Simulation summary

When Zn4GaSn (Pmmm) is calculated with HSE06, the calculated band gap is 0.0 eV.
When Cu<sub>2</sub>VTe<sub>3</sub>S (Cm) is calculated with PBEsol+DMFT, the calculated band gap is 0.0 eV.
We ran LDA on MoRh2 (P63/mmc) and found that its calculated band gap is 0.0 eV. In the lab, it shows a band gap of 0 eV (ε, hexagonal, a metal, no gap).
When L12 LaSn<sub>3</sub> is calculated with HISS, the calculated band gap is 0.0 eV. Experimentally, it has a band gap of 0 eV (a metal, no gap).
We ran B3LYP on Au<sub>2</sub>CdSiSe<sub>2</sub>Te<sub>2</sub> (C2) and found that its calculated band gap is 1.6 eV.
When Ba<sub>2</sub>Zn<sub>2</sub>SiPb (P-6m2) is calculated with TM, the calculated band gap is 0.0 eV.
We ran DSH on Na4Ag2BrCl5 (Cmmm) and found that its calculated band gap is 5.0 eV.
When NaSr<sub>2</sub>LaSe<sub>4</sub> (P2/m) ((001)-plane biaxial strain: -1.5%) is calculated with M06-SX, the calculated band gap is 2.4 eV.
We ran HSE06 on MgZn<sub>3</sub>SeS<sub>2</sub>Te (Amm2) and found that its calculated band gap is 2.1 eV.
We ran HSE06 on Sn<sub>3</sub>GeSi<sub>6</sub> (R3m) and found that its calculated band gap is 0.4 eV.
We ran PBEsol+DMFT on YNiSb (P63/mmc) and found that its calculated band gap is 0.0 eV.
When CuCd<sub>2</sub>GaSe<sub>4</sub> (I-4) (lattice fixed to that of CuCd<sub>2</sub>GaS<sub>4</sub>) is calculated with OFR2, the calculated band gap is 0.8 eV.
When Bi<sub>2</sub>TlO<sub>4</sub>F (C2/m) is calculated with PBEsol, the calculated band gap is 1.6 eV.
When Ge2S3Te (P3m1) is calculated with LDA (VWN), the calculated band gap is 0.0 eV.
We ran optB88-vdW on YAuIn<sub>5</sub> (P4/mmm) and found that its calculated band gap is 0.0 eV.
We ran HISS on HgBe<sub>3</sub>S<sub>2</sub>Se<sub>2</sub> (Pmm2) ((001)-plane biaxial strain: +1.6%) and found that its calculated band gap is 2.9 eV.